DFT results

Q: What does DFT (r2SCAN) give for Sc2ZrTiAu8 (space group I4/mmm)?
A: The lowest optical phonon at the zone centre (negative if imaginary) is 40.17 cm⁻¹.